| Compound | Symmetry | System | Method | Result |
|---|---|---|---|---|
| Sr₄Ag₄AsPBi₂ | P3m1, No. 156 | (2,2) superlattice | DFT-PBEsol | optical reflectivity at a wavelength of 589 nm 55.25 %; index of refraction at 589 nm 5.092; k (589 nm) 2.899; index of refraction at 193 nm 1.275; k (193 nm) 1.871 |
| AgAuO₂ | P2₁/m, No. 11 | (2,2) superlattice | rev-vdW-DF2 | optical reflectivity at a wavelength of 589 nm 37.28 %; index of refraction at 589 nm 2.564; k (589 nm) 1.911; index of refraction at 193 nm 1.585; k (193 nm) 1.291 |
| Al₂PBi | R3̄m, No. 166 | - | DFT-PBEsol | optical reflectivity at a wavelength of 589 nm 58.72 %; index of refraction at 589 nm 3.971; k (589 nm) 3.710; index of refraction at 193 nm 0.654; k (193 nm) 2.488 |
| Zr3Ti3Sn2 | P-6m2 | 1 + 1 superlattice | BEEF-vdW | optical reflectivity at a wavelength of 589 nm 53.95 %; index of refraction at 589 nm 2.983; k (589 nm) 3.170; index of refraction at 193 nm 1.199; k (193 nm) 2.426 |
| HgCu₂SbSe₄ | I4̄2m, No. 121 | - | DFT-r2SCAN | optical reflectivity at a wavelength of 589 nm 35.43 %; index of refraction at 589 nm 3.164; k (589 nm) 1.504; index of refraction at 193 nm 1.750; k (193 nm) 1.831 |
| Sr₂MnZnO₂Se₂ | P3m1, No. 156 | - | N12-SX | optical reflectivity at a wavelength of 589 nm 14.79 %; index of refraction at 589 nm 2.250; k (589 nm) 0.008; index of refraction at 193 nm 2.541; k (193 nm) 1.161 |
| YbPd₂Pt | P4/mmm, No. 123 | - | TASK | optical reflectivity at a wavelength of 589 nm 54.89 %; index of refraction at 589 nm 3.121; k (589 nm) 3.270; index of refraction at 193 nm 1.722; k (193 nm) 1.836 |
| Mo₂RhNi | Pmmn, No. 59 | - | OFR2 | optical reflectivity at a wavelength of 589 nm 62.49 %; index of refraction at 589 nm 4.465; k (589 nm) 4.213; index of refraction at 193 nm 0.943; k (193 nm) 2.721 |
| Ta₆AlGa | Amm2, No. 38 | (1,1) superlattice | SCAN+rVV10 | optical reflectivity at a wavelength of 589 nm 56.44 %; index of refraction at 589 nm 3.590; k (589 nm) 3.449; index of refraction at 193 nm 1.700; k (193 nm) 2.451 |
| Hf₂Sn | I4/mcm, No. 140 | - | rVV10 | optical reflectivity at a wavelength of 589 nm 48.59 %; index of refraction at 589 nm 3.663; k (589 nm) 2.600; index of refraction at 193 nm 1.823; k (193 nm) 2.998 |
| Cr₄Ga | I4/m, No. 87 | - | DFT-PBEsol | optical reflectivity at a wavelength of 589 nm 61.74 %; index of refraction at 589 nm 4.691; index of refraction at 193 nm 1.569; k (193 nm) 2.176 |
| V2Pd | P4/nmm | - | TASK | optical reflectivity at a wavelength of 589 nm 62.74 %; index of refraction at 589 nm 3.676; k (589 nm) 4.194; index of refraction at 193 nm 0.973; k (193 nm) 2.389 |